Task: estimate the CCSD(T)//ωB97X-D3(BJ) result for the vapor-phase ligand metathesis of WH2Br3 with SiH4 giving WH3Br2 and SiH3Br (remark: not checked against measurements; strong spin-orbit coupling is left out).
Answer: heat of reaction ΔH at 298 K 36.1 kJ/mol

Q: What does harmonic transition-state theory on optB88-vdW//rev-vdW-DF2 give for the reaction Ti(CH3)Cl3* → Ti(CH2)Cl3* + H* on Al-terminated γ-TiAl(110) precovered with 6.6 C2H5 per nm² (simulation cell of 1.37 nm² in the surface plane) (remark: the same calculation in rev-vdW-DF2 missed its lab check on clean surfaces' barriers; the surface itself rearranges; the layer rearranges into a higher form than its reference, and a lower one may exist; may include a further rebuilding of the surface; may be too fast, as any rise to the separated fragments isn't counted)?
A: The log10 γ (reaction probability per gas-phase collision with the surface, no blocking by the layer, 300 °C) is -23.1.

Task: estimate the DFT-HSE06 result for a tungsten interstitial in corundum (Al2O3) (spin magnetic moments of 0 and 1 μB in charge states 0 and -1, respectively) (remark: a lower electronic state was found; one charge is never the lowest (negative U); such values missed their lab check).
Answer: reorganisation energy λ for q = 0, starting at the q = -1 equilibrium geometry 3.07 eV

Task: estimate the LAK on r2SCAN geometries result for chlorine-doped c-SrTiO3 (Pm-3m) (Cl on 4.17% of O sites, 2.1×10²¹ Cl atoms per cm³) (neutral dopants in a periodic supercell, undoped r2SCAN lattice parameters, without SOC) (remark: not checked against measurements; forms that distort the whole host were lower).
Answer: folding-corrected band slope dE/dk at the Fermi surface relative to the undoped band's 1.02, unfolded spectral weight at the Fermi wave vector k_F 91 %, proportion of the band's wavefunction weight on Cl sites at E = E_F 0.9 % and contribution of the replaced host atom to the band at the Fermi surface before doping 0.1 %

Q: What does PW6B95-D3(BJ)//ωB97X-D3(BJ) give for the vapor-phase ligand metathesis of WBr5 with GeH4 giving WHBr4 and GeH3Br (remark: not checked against measurements; strong spin-orbit coupling is left out)?
A: The heat of reaction ΔH at 298 K is 8.4 kJ/mol.

Q: What does DFT-r2SCAN give for an O atom (bonded to 1 In and 4 Zn; to 4 Zn without the defect; 2.82 Å from the defect) at an O vacancy (charge 0; the missing O was bonded to 2 In and 2 Zn; nearest metals Zn at 2.1 Å, Zn at 2.2 Å, In at 2.3 Å, In at 2.6 Å and Zn at 3.3 Å) in amorphous indium-zinc oxide (1:2 In:Zn) (remark: not checked against measurements; a learned potential made the glass; with the core hole its sign may differ)?
A: The O 1s binding energy shift in the initial-state approximation, relative to the O mean in the pristine film is 0.19 eV and the initial-state chemical shift of the O 1s XPS binding energy from the same atom's defect-free value is 0.27 eV.

Task: estimate the DFT-HSE06 result for a complex of boron on the silicon site and chlorine on the carbon site in 4H-SiC (4H polytype, charge +1, spin 1/2, on the hexagonal site of C and the quasi-cubic site of Si, about C1 symmetry, nucleus: Cl with 3 Si at 2.20 to 2.48 Å and 1 B at 2.36 Å, part of the defect, 2.48 Å from the atom with the most spin) (remark: the isotropic part lacks core polarization; in a test radical the isotropic part was over 25% off the all-electron value).
Answer: isotropic hyperfine parameter A_iso of chlorine-35 59.4 MHz and anisotropic ³⁵Cl hyperfine parameter b (A∥ = a + 2b) 1.71 MHz

Task: estimate the rev-vdW-DF2//r2SCAN+rVV10 result for the etch step (*Si)(*SiH)2Si(NH2) + H2O(g) → (*Si)(*SiH)Si(NH2)(OH) + *SiH2 (H2O breaking the Si-Si chain bond) on Si(110) with a single hydrogen atom chemisorbed on each first-layer silicon atom (periodic slab with a lateral area of 1.25 nm²) (remark: not checked against measurements).
Answer: reactant adsorption energy (negative if bound) -0.29 eV, product energy minus the sum of the isolated reactant energies 0.40 eV and reaction energy from separated reactants to product at the most favorable site found 0.36 eV

Q: What does r2SCAN+rVV10 give for the band of the Si-O stretch of OH bonded to Si (mixed with the motion of the slab's own bonds; 4 modes per cell) at the reacting site before the step O-H* + SiMe3(OMe) → O-SiMe2(OMe)* + CH4 on a-SiO2 surface at a coverage of 4.1 OH/nm² (lateral cell size 1.5 nm²) (remark: such values missed their lab check in r2SCAN+rVV10; one small patch, and a learned potential made the glass)?
A: The intensity-weighted mean harmonic frequency is 972 cm-1 and the harmonic wavenumber with deuterium substituted for hydrogen is 960 cm-1.

Q: What does DFT-HSE06 give for zinc on the zirconium site in monoclinic ZrO2 (charge -1, spin 1/2, about C1 symmetry, nucleus: O with 1 Zn at 2.00 Å and 2 Zr at 2.02 to 2.08 Å, 2.72 Å from the atom with the most spin) (remark: this charge is never the stable one)?
A: The isotropic ¹⁷O hyperfine constant A_iso is -9.60 MHz, the anisotropic ¹⁷O hyperfine coupling constant b (A∥ = a + 2b) is -5.97 MHz, the electric quadrupole interaction constant eQV_zz/h of O-17 is -1.84 MHz, the η_EFG is 0.72, the spin density integrated over the atom's Voronoi cell is 0.033 electrons and the s-orbital spin population in the atom's PAW sphere is 0.001 electrons.

Q: What does B3LYP-D4/C-PCM give for the intermediate in the aqueous oxidation of the Si-Si bond of SiH(SiH3)(OH)-SiH3 (a cluster model of silicon) by H2O2 with HCl (3 further explicit waters, etchant at 1 mol/L, its parts already together, multistep oxidation; at this point: adduct)?
A: The interatomic distance r(Si-Si) for the bond to the departing group is 2.343 Å.

Task: estimate the r2SCAN+rVV10 on r2SCAN geometries result for the recoil ejection of HfCl4 from the surface of a-HfO2 with 6.7 OH per nm², modified by swapping OH for Cl at 6.7 per nm² (HfCl4 incl. shared ligands, outward surface-normal kick, 2 Hf-O, 4 Cl-Hf surface bonds, Hf 2.37 Å below the top atom, 1.19 nm² cell, 0 K) (remark: not checked against measurements; a learned potential made the glass).
Answer: frozen-fragment dissociation energy for loss of neutral HfCl4 13.75 eV